First-principles data

At the r2SCAN+rVV10 level, the band of the O-H stretch of weakly hydrogen-bonded OH bonded to three La (the higher in wavenumber of 2 such; one mode per cell) on hydroxylated hexagonal La2O3(0001) surface with 10.0 OH/nm² (1.2 nm² per periodic cell) (remark: one of several forms of this termination) shows a mean bond length ⟨r⟩ of the stretching bonds of 0.963 angstrom, a longitudinal interatomic force constant (Cartesian IFC) of the bond of 49.0 eV/Å² and a hydrogen-bonded H···O separation of 2.27 angstrom.
According to DFT (PBEsol), the band of the symmetric Ru-C stretch of CH bonded to two C and Ru (one mode per cell) at the reacting site before the step O-Ru(C5H5)* + H2O + H2O → O-Ru(OH)* + CpH + H2O (earlier: RuCp2 binds at O-H and loses Cp as CpH) on α-cristobalite SiO2(101) surface with 4.9 single silanol groups per nm² (1.6 nm² per periodic cell) has a mean bond length ⟨r⟩ of the stretching bonds of 2.102 angstrom.
At the DFT (PBEsol) level, the band of the O-H stretch of OH bonded to two Al (one mode per cell) at the reacting site after the step O-SiMe3* + AlMe3 → O-AlMe2* + SiMe4 (earlier: SiMe3(NMe2) binds at O-H and loses NMe2 as HNMe2) on OH-terminated α-Al2O3(0001) with 15.3 bridging OH nm⁻² (1.4 nm² per periodic cell) (remark: the product may have lower forms) shows a mean bond length ⟨r⟩ of the stretching bonds of 0.968 angstrom.
According to r2SCAN+rVV10, the band of the Hf-O stretch of OH bonded to Ga and Hf (one mode per cell) at the reacting site after the step O-H* + HfCl4 → O-HfCl3* + HCl on amorphous InGaZnO4 with 6.9 OH per nm² (1.2 nm² cell) (remark: one small patch, and a learned potential made the glass; the product may have lower forms) has a mean bond length ⟨r⟩ of the stretching bonds of 2.125 angstrom, a longitudinal interatomic force constant (Cartesian IFC) of the bond of 8.6 eV/Å² and a participation of the named motion in the band of 76 %.
According to rev-vdW-DF2, the band of the antisymmetric Hf-O stretch of O bonded to three Hf (mixed with the skeletal bend at Hf bonded to seven O; one mode per cell) at the reacting site before the step HfCl3* → HfCl2* + Cl* (earlier: HfCl4 dissociates at its bond to Cl) on pristine m-HfO2(-111) surface (1.3 nm² per periodic cell) has a mean bond length ⟨r⟩ of the stretching bonds of 1.961 angstrom.
According to rev-vdW-DF2, the band of the Si-N stretch of NH2 bonded to Si (3 modes per cell) at the reacting site before the step N-H* + Hf(OMe)4 → N-Hf(OMe)3* + MeOH on β-Si3N4(0001) functionalized with NH2 at 6.0/nm² and NH at 6.0/nm² (1.5 nm² per periodic cell) has a mean bond length ⟨r⟩ of the stretching bonds of 1.741 angstrom.
At the r2SCAN+rVV10 level, the band of the Si-C stretch of CH3 bonded to Si (the lower in wavenumber of 2 such; one mode per cell) at the reacting site after the step SiMe3* → SiMe2* + Me* (earlier: SiMe3(NMe2) dissociates at its bond to NMe2) on pristine Ru(0001) (1.0 nm² per periodic cell) (remark: the product may have lower forms) shows a mean bond length ⟨r⟩ of the stretching bonds of 1.924 angstrom and a longitudinal interatomic force constant (Cartesian IFC) of the bond of 9.4 eV/Å².
At the DFT (PBEsol) level, the band of the Mo-Si stretch of Si bonded to Mo and three Si (mixed with the motion of the slab's own bonds; one mode per cell) at the reacting site after the step Si-H* + Mo(NtBu)2(NMe2)2 → Si-Mo(NtBu)2(NMe2)* + HNMe2 on H-terminated Si(100)-(2×1) (one H per dimer atom) (1.2 nm² per periodic cell) (remark: the product may have lower forms) shows a mean bond length ⟨r⟩ of the stretching bonds of 2.621 angstrom.
According to r2SCAN+rVV10, the band of the Ir-C stretch of CH3 bonded to Ir (one mode per cell) at the reacting site before the step Me* → CH2* + H* (earlier: Me is adsorbed alone) on pristine Ir(111) (1.0 nm² per periodic cell) has a mean bond length ⟨r⟩ of the stretching bonds of 2.118 angstrom and a longitudinal interatomic force constant (Cartesian IFC) of the bond of 7.9 eV/Å².